DFT results

CrCu8 (I4/mmm), (001) surface, 5.4 Å film by HSEsol → calculated band gap 0.00 eV
Pd5Ag2Au2Sn3 (No. 44) by hybrid DFT (HSE06) → calculated band gap 0.00 eV
KAuCl2 (No. 12), (100)-oriented surface, 16.3 Å slab by hybrid DFT (HSE06) → calculated band gap 5.02 eV
Hf2ZrNi2Pd2As4 (Fmm2) by optB88-vdW → calculated band gap 0.37 eV
RuNi2Cu (No. 160), (11-20)-oriented surface, 5.1 Å slab by hybrid DFT (HSE06) → calculated band gap 0.00 eV
SrPdRuGe2 (No. 119), (100)-oriented surface, 4.2 Å slab by hybrid DFT (HSE06) → calculated band gap 0.00 eV
ordered Si0.5Ge2.5C2 (No. 8) by DFT (LDA) → calculated band gap 0.00 eV
TiRh2Si (No. 139) by HSE12s+SOC → calculated band gap 0.00 eV